Computed values

When the reaction GeCl2(g) + H* → GeHCl2* (insertion in a surface bond) at a surface Si atom on 2×1-reconstructed silicon (001) surface passivated with hydrogen (calculated in a cell of 2.36 square nanometers) is calculated with transition-state theory on r2SCAN+rVV10 (remark: not checked against measurements), the log10 of the rate constant of crossing the barrier in s⁻¹ (from the adsorbed state, 800 °C) is 7.2 and the log10 of the rate constant of crossing the barrier in s⁻¹ (from the adsorbed state, 1000 °C) is 8.0. When the reaction O-Sn(NMe2)3* → O-SnH(NMe2)2* + MeN=CH2 (β-hydride elimination; following O-H* + Sn(NMe2)4 → O-Sn(NMe2)3* + HNMe2; the grafted Sn is bonded to one O of the surface) on α-cristobalite SiO2(101) with 4.9 single silanols per nm² (1.63 nm² cell) is calculated with transition-state theory on RPBE//r2SCAN+rVV10 (remark: not checked against measurements), the log10 of the rate constant of crossing the barrier in s⁻¹ (100 °C) is -15.0, the log10 of the rate constant of crossing the barrier in s⁻¹ (200 °C) is -9.1, the log10 of the rate constant of crossing the barrier in s⁻¹ (300 °C) is -5.2 and the log10 of the rate constant of crossing the barrier in s⁻¹ (400 °C) is -2.5. When the reaction Si3H8(g) + H* → SiH3* + Si2H6(g) (exchange with a surface group; the molecule's Si atom gives one of its own H atoms to the leaving group, and takes the surface's) at a surface Si atom on H-covered Si(001)-(2×1) whose reaction site has one Ge atom directly underneath (cell cross-section 2.36 nm² parallel to the surface) is calculated with transition-state theory on rev-vdW-DF2//r2SCAN+rVV10 (remark: not checked against measurements; a higher saddle may lie on the way; a lower path may exist), the log10 of the rate constant of crossing the barrier in s⁻¹ (from the adsorbed state, 800 °C) is 4.7 and the log10 of the rate constant of crossing the barrier in s⁻¹ (from the adsorbed state, 1000 °C) is 5.9. We ran transition-state theory on HSE06-D3(BJ)//r2SCAN+rVV10 on the reaction O-H* + InMe3 → O-InMe2* + CH4 (first ligand exchange) on hydroxylated monoclinic HfO2(001), with 7.6 bridging OH per nm² (1.06 nm² cell) (remark: r2SCAN+rVV10 missed its lab check on barriers) and found that its log10 of the rate constant of crossing the barrier in s⁻¹ (from the adsorbed state, 100 °C) is 6.5, its log10 of the rate constant of crossing the barrier in s⁻¹ (from the adsorbed state, 200 °C) is 7.9, its log10 of the rate constant of crossing the barrier in s⁻¹ (from the adsorbed state, 300 °C) is 8.8 and its log10 of the rate constant of crossing the barrier in s⁻¹ (from the adsorbed state, 400 °C) is 9.4. We ran transition-state theory on HSE06-D3(BJ)//r2SCAN+rVV10 on the reaction C (adatom) + Si (top layer) → C (top layer) + Si (adatom) (an adatom's exchange into the top layer) on unpassivated, adsorbate-free Si(001) surface, 2×1 (cell cross-section 2.36 nm² parallel to the surface) (remark: not checked against measurements) and found that its log10 of the rate constant of crossing the barrier in s⁻¹ (400 °C) is 6.0, its log10 of the rate constant of crossing the barrier in s⁻¹ (600 °C) is 7.7, its log10 of the rate constant of crossing the barrier in s⁻¹ (800 °C) is 8.7 and its log10 of the rate constant of crossing the barrier in s⁻¹ (1000 °C) is 9.4. We ran transition-state theory on r2SCAN+rVV10 on the etch step *MoOF2 + *F → MoOF3(g) (the Mo is an adatom, and takes F from the terrace) on Mo(110) with 8.0 F per nm² on its terrace (1.12 nm² cell) (remark: not checked against measurements; a structure isn't fully relaxed; the products lie above the transition state) and found that its log10 of the rate constant of crossing the barrier in s⁻¹ (from the start of the path, 25 °C) is 3.7, its log10 of the rate constant of crossing the barrier in s⁻¹ (from the start of the path, 250 °C) is 7.6 and its log10 of the rate constant of crossing the barrier in s⁻¹ (from the start of the path, 600 °C) is 9.7. We ran transition-state theory on RPBE//r2SCAN+rVV10 on the reaction Sb (second layer) + Si (top layer) → Sb (top layer) + Si (second layer) (direct exchange between the top two layers; the two bonded atoms swap places directly, with no adatom or vacancy to help) on 2×1-reconstructed clean Si(001) surface at −1.5% biaxial in-plane strain (cell cross-section 2.29 nm² parallel to the surface) (remark: not checked against measurements) and found that its log10 of the rate constant of crossing the barrier in s⁻¹ (400 °C) is 9.4, its log10 of the rate constant of crossing the barrier in s⁻¹ (600 °C) is 10.3, its log10 of the rate constant of crossing the barrier in s⁻¹ (800 °C) is 10.9 and its log10 of the rate constant of crossing the barrier in s⁻¹ (1000 °C) is 11.2. We ran transition-state theory on rev-vdW-DF2//r2SCAN+rVV10 on the etch step (*Ge)2(*GeH)GeH + HF(g) + H2O(g) → (*Ge)2(*GeH)GeF + H2(g) + H2O(g) (HF replacing H, with H2O as the proton's relay) on Ge(100)(2×1) with two H atoms per dimer (one on each Ge) (computational cell spanning 1.28 nm² in the surface plane) (remark: r2SCAN+rVV10 missed its lab check on barriers) and found that its log10 of the rate constant of crossing the barrier in s⁻¹ (from the adsorbed state, 25 °C) is -7.6, its log10 of the rate constant of crossing the barrier in s⁻¹ (from the adsorbed state, 250 °C) is 0.9 and its log10 of the rate constant of crossing the barrier in s⁻¹ (from the adsorbed state, 600 °C) is 5.3. We ran transition-state theory on rev-vdW-DF2//r2SCAN+rVV10 on the reaction N-AlMeCl* + NH3 → N-AlCl(NH2)* + CH4 (co-reactant's ligand exchange; following N-H* + AlMe2Cl → N-AlMeCl* + CH4; the grafted Al is bonded to one N and one NH2 of the surface) on AlN(10-10) with Al-NH₂ and N-H surface groups, one on each top Al and N atom (cell cross-section 0.93 nm² parallel to the surface) (remark: r2SCAN+rVV10 missed its lab check on barriers) and found that its log10 of the rate constant of crossing the barrier in s⁻¹ (from the adsorbed state, 300 °C) is 0.7 and its log10 of the rate constant of crossing the barrier in s⁻¹ (from the adsorbed state, 400 °C) is 2.6. When the reaction O-H* + WF6 → O-WF5* + HF (first ligand exchange) on OH-covered a-InGaZnO₄ with 6.9 OH nm⁻² (cell cross-section 1.16 nm² parallel to the surface) is calculated with transition-state theory on ωB97M-V//r2SCAN+rVV10 (remark: r2SCAN+rVV10 missed its lab check on barriers; a lower path may exist; one patch of a glass that a learned potential made; other bonds change too; the products lie above the transition state), the log10 of the rate constant of crossing the barrier in s⁻¹ (from the adsorbed state, 100 °C) is 7.5, the log10 of the rate constant of crossing the barrier in s⁻¹ (from the adsorbed state, 200 °C) is 8.6, the log10 of the rate constant of crossing the barrier in s⁻¹ (from the adsorbed state, 300 °C) is 9.4 and the log10 of the rate constant of crossing the barrier in s⁻¹ (from the adsorbed state, 400 °C) is 9.9. We ran transition-state theory on r2SCAN+rVV10 on the etch step *Ga + *OH + HBr(g) → *Ga-Br + H2O(g) (HBr turning OH into H2O) on GaN(10-10) with all top-layer Ga and N atoms singly terminated by OH and H, respectively (computational cell spanning 0.99 nm² in the surface plane) (remark: not checked against measurements; a higher saddle may lie on the way; the saddle covers only a later part of the step) and found that its log10 of the rate constant of crossing the barrier in s⁻¹ (from the start of the path, 25 °C) is 6.6, its log10 of the rate constant of crossing the barrier in s⁻¹ (from the start of the path, 250 °C) is 9.2 and its log10 of the rate constant of crossing the barrier in s⁻¹ (from the start of the path, 600 °C) is 10.7.